Calculations on NaAl(CO3)2 in R-3 with DFT-r2SCAN yield a surface energy weighted by Wulff facet area fractions of 0.60 J/m2, a fraction of the Wulff shape covered by the predominant {hkl} family of 74 %, a flatness of the equilibrium crystal habit of 1.5, a degree of elongation of the equilibrium particle shape of 1, a degree of sphericity of the equilibrium crystal habit of 0.86 and an energy of formation for a particle 5 nanometres in size of -2.035 eV atom⁻¹.
With DFT-r2SCAN, we obtain for HfPbS3 in Pnma a surface energy weighted by Wulff facet area fractions of 0.25 J/m2, a fraction of the Wulff shape covered by the predominant {hkl} family of 46 %, a flatness of the equilibrium crystal habit of 1.62, a degree of elongation of the equilibrium particle shape of 1.89, a degree of sphericity of the equilibrium crystal habit of 0.78 and an energy of formation for a particle 5 nanometres in size of -1.306 eV atom⁻¹.
With DFT-r2SCAN, we obtain for NaNbO2 in P63/mmc a surface energy weighted by Wulff facet area fractions of 1.49 J/m2, a fraction of the Wulff shape covered by the predominant {hkl} family of 36 %, a flatness of the equilibrium crystal habit of 1.29, a degree of elongation of the equilibrium particle shape of 1, a degree of sphericity of the equilibrium crystal habit of 0.88 and an energy of formation for a particle 5 nanometres in size of -2.329 eV atom⁻¹.
Calculations on double perovskite CaBa2TeO6 with DFT-r2SCAN yield a surface energy weighted by Wulff facet area fractions of 1.22 J/m2, a fraction of the Wulff shape covered by the predominant {hkl} family of 29 %, a flatness of the equilibrium crystal habit of 1, a degree of elongation of the equilibrium particle shape of 1, a degree of sphericity of the equilibrium crystal habit of 0.97 and an energy of formation for a particle 5 nanometres in size of -2.489 eV atom⁻¹.